DFT results

Calculations on a single Ru adatom on W(110) with Zr in a quarter of its top layer with r²SCAN+rVV10 (remark: the added element's arrangement is assumed) yield a shortest distance to an W atom at the most stable adsorption site of 2.43 Å, a height above the topmost atom of the clean surface at the most stable adsorption site of 1.47 Å, a Bader charge at the most stable site of -0.81 e and an absolute Hirshfeld spin moment of the adatom at its most stable site of 0.00 Bohr magnetons.

With r²SCAN+rVV10, we obtain for a single Cu adatom on bare WC(0001), ending in W a shortest distance to an W atom at the most stable adsorption site of 2.55 Å, a height above the topmost atom of the clean surface at the most stable adsorption site of 1.90 Å, a Bader charge at the most stable site of -0.23 e and an absolute Hirshfeld spin moment of the adatom at its most stable site of 0.00 Bohr magnetons.

Calculations on a single W adatom on one layer of pseudomorphic W on Mo(110) with r²SCAN+rVV10 (remark: the added element's arrangement is assumed) yield a d_min(adatom–W) at the saddle point of the lowest-energy hopping path of 2.39 Å, a perpendicular height at the transition state for the most favourable hop, referenced to the clean surface's highest atom of 1.87 Å, a Bader charge at the saddle point of the lowest-barrier hop of -0.14 e and an abs(μ_spin) on the adatom (Hirshfeld, easiest-hop saddle) of 0.00 Bohr magnetons.

Calculations on an isolated F adatom on the clean (001) surface of tetragonal β-Mo2N-type W2N with rev-vdW-DF2 (remark: the surface is metastable, as it has a lower form) yield a shortest distance to an W atom at the most stable adsorption site of 1.92 Å, a height above the topmost atom of the clean surface at the most stable adsorption site of 1.76 Å, a Bader charge at the most stable site of -0.67 e and an absolute Hirshfeld spin moment of the adatom at its most stable site of 0.00 Bohr magnetons.